Computed values

According to LAK on r²SCAN geometries, an In atom (neighbours O at 2.07, 2.13, 2.21 and 2.22 Å; nearest metal Zn at 3.24 Å; 2.04 Å from the defect) with the most spin in its sphere at an O vacancy (charge +1; the missing O was bonded to 4 In; nearest metals In at 2.0 Å, In at 2.3 Å, In at 2.4 Å, In at 2.8 Å and Zn at 3.7 Å) in amorphous In-Zn-O with In:Zn = 2:1 (remark: a learned potential made the glass; the structure isn't a minimum in HSE06; it may ionize in a larger cell; this form is never the stable one in HSE06) has a net s spin on the atom (in its PAW sphere) of 0.138 electrons, a net p spin on the atom (in its PAW sphere) of 0.103 electrons and a net d spin on the atom (in its PAW sphere) of -0.003 electrons.